Q: What does r²SCAN+rVV10 give for the band of the antisymmetric Hf-Cl stretch of Cl bonded to Hf (2 modes per cell) at the reacting site after the step Si-H* + HfCl4 → Si-HfCl3* + HCl on H/Si(100)-(2×1) at 1 ML coverage (one H on each dimerized Si) (cell area 1.2 nm²) (remark: not checked against measurements; this method's intensities are noisy on Si and Ge, and weak ones by twofold or more; the product may have lower forms)?
A: The IIR per cell (E ⊥ surface) is 0.9 km/mol.

Task: estimate the PBEsol result for the band of the C-C stretch of CH bonded to two C and Hf (mixed with the bend of CH bonded to two C and Hf; C-C stretch of CH3 bonded to C; the 3rd highest in wavenumber of 3 such; 2 modes per cell) at the reacting site after the step O-H* + Hf(MeCp)2Me(OMe) → O-Hf(MeCp)2(OMe)* + CH4 on α-cristobalite SiO2(101) with a single-silanol density of 4.9 nm⁻² (cell area 1.6 nm²) (remark: not checked against measurements; the product may have lower forms).
Answer: IIR per cell (E ⊥ surface) 0.0 km/mol